DFT results

- NbWS2Se2 (P3m1), -2.4% biaxial strain in the (0001) plane, other dimensions held: PBE+D3(BJ) mean distance to the closest neighbouring atom 2.462 Å, min. Se–1NN distance 2.530 Å, distance from selenium to the furthest atom in its first coordination sphere 2.566 Å